Computed values

tetragonal PdCu2 in I4/mmm by r2SCAN meta-GGA → field gradient Vzz (Pd) 1.69 ×10²¹ V/m², field gradient's asymmetry (Pd) 0.00, quadrupole coupling size (Pd) 27.0 MHz, highest NQR line (Pd) 8.10 MHz, field gradient Vzz (Cu) -0.49 ×10²¹ V/m², field gradient's asymmetry (Cu) 0.00
monoclinic AgIn3Bi in P2_1/m by r2SCAN+rVV10 → field gradient Vzz (Ag) 3.39 ×10²¹ V/m², field gradient's asymmetry (Ag) 0.99, field gradient Vzz (Bi) 24.1 ×10²¹ V/m², field gradient's asymmetry (Bi) 0.90, quadrupole coupling size (Bi) 246 MHz, highest NQR line (Bi) 38.2 MHz
triclinic NbSeSBr2 in P-1 by r2SCAN+rVV10 → field gradient Vzz (S) 18.2 ×10²¹ V/m², field gradient's asymmetry (S) 0.13, quadrupole coupling size (S) 30.5 MHz, highest NQR line (S) 15.3 MHz
monoclinic Sr3Ag3Ga in C2/m by r2SCAN meta-GGA → field gradient Vzz (Ga) 5.38 ×10²¹ V/m², field gradient's asymmetry (Ga) 0.09, quadrupole coupling size (Ga) 22.2 MHz, highest NQR line (Ga) 11.1 MHz
hexagonal ZrAgAu in P-6m2 by r2SCAN meta-GGA → field gradient Vzz (Zr) 4.71 ×10²¹ V/m², field gradient's asymmetry (Zr) 0.00, quadrupole coupling size (Zr) 20.0 MHz, highest NQR line (Zr) 6.01 MHz, field gradient Vzz (Ag) 11.6 ×10²¹ V/m², field gradient's asymmetry (Ag) 0.00
tetragonal TiCu5Sn2 in P4/mmm by r2SCAN meta-GGA → field gradient Vzz (Ti) -0.33 ×10²¹ V/m², field gradient's asymmetry (Ti) 0.00, quadrupole coupling size (Ti) 1.95 MHz, highest NQR line (Ti) 0.418 MHz
orthorhombic CH3N5OZn in Pbcm by r2SCAN+rVV10 → field gradient Vzz (O) -12.4 ×10²¹ V/m², field gradient's asymmetry (O) 0.92, quadrupole coupling size (O) 7.69 MHz, highest NQR line (O) 2.06 MHz
tetragonal La2Ni3RuP4 in P-4m2 by r2SCAN meta-GGA → field gradient Vzz (La) 2.32 ×10²¹ V/m², field gradient's asymmetry (La) 0.56, quadrupole coupling size (La) 11.5 MHz, highest NQR line (La) 2.39 MHz, field gradient Vzz (Ru) -7.95 ×10²¹ V/m², field gradient's asymmetry (Ru) 0.00